r²SCAN predicts that interstitial Ir in zinc-blende GaAs [F-43m] (in its lowest form at each charge) has a trap level Et − Ev (-/0) of 0.80 eV, a pressure derivative of the (0/-1) level position above the valence-band maximum of -2 meV/GPa and a pressure coefficient of the (0/-1) transition level relative to the conduction band, as depth below the CBM of 113 meV/GPa. r2SCAN+rVV10 with HSE06 band edges predicts that potassium at the molybdenum position in 3R-MoS₂ has a trap level Et − Ev (2-/-) of 0.83 eV and a trap depth Ec − Et (2-/-) of 0.60 eV.